Calculated properties

formula & symmetry & system & theory & remark & result \\
\hline
Zn$_5$S$_3$SeTe & No. 21 & - & vdW-DF-cx & - & atomic volume 22.3 Å^3/atom \\
magnesium titanium oxide MgTi$_2$O$_4$ & No. 227 & biaxially strained by +2% in the (001) plane, cell otherwise fixed & DFT (PBEsol) & - & DOS within ~0.4 eV of E$_F$ 0.609 states/eV per atom; electron spin polarization in an energy window around E$_F$ 10.78 %; maximum local spin moment 0.174 μ_B \\
MgAl & P2/m & +0.5% uniaxial strain along [001] & DFT (PBEsol) & - & DOS within ~0.2 eV of E$_F$ 0.453 states/eV per atom; strain-induced change in total energy 0.038 meV atom⁻¹; uniaxial stress σ (positive in tension) 0.271 GPa \\
CdNdPd intermetallic & No. 189 & - & DFT (PBEsol) & - & atomic volume 22.3 Å^3/atom \\
Bi$_2$InSbSe$_6$ & - & freestanding sheet & PBEsol+D3 & doubtful & valence band maximum below the vacuum level 5.54 eV \\
potassium scandium niobium oxide KScNb$_2$O$_6$ & No. 123 & at 5 GPa & DFT (PBE) & - & relative volume variation -2.609 % \\
CoPt2Ni9 & P4/mmm & - & DFT (PBEsol) & - & DOS within ~0.4 eV of E$_F$ 1.478 states/eV per atom; electron spin polarization in an energy window around E$_F$ -61.96 %; maximum local spin moment 1.845 μ_B \\
ordered Sc$_{0.5}$Ga$_{0.5}$N & No. 123 & - & DFT (PBE) & - & formation energy from the elements -0.89 eV atom⁻¹ \\